1. I-transfer step from adsorbed SiI(CH3)3 to the Cu(111) surface, SiI(CH3)3* → Si(CH3)3* + I*: optB88-vdW//rev-vdW-DF2 (remark: the same calculation in rev-vdW-DF2 missed its lab check) energy barrier for the surface reaction from the adsorbed initial state 0.74 eV, apparent activation energy relative to the gas-phase reactant -0.03 eV
2. [Ru(NO3)2(H2O)4]+ in water, octahedral, doublet, ligand bound by 2 O; ligand, in any protonation state: nitrate: ωB97M-V/SMD//B3LYP-D4 with no outer waters IAO charge on Ru 1.39 e, average NO3 ligand charge (IAO) -0.62 e, average IAO charge per water ligand 0.21 e, highest IAO charge on any H atom 0.456 e, net spin population (α − β) on Ru 0.90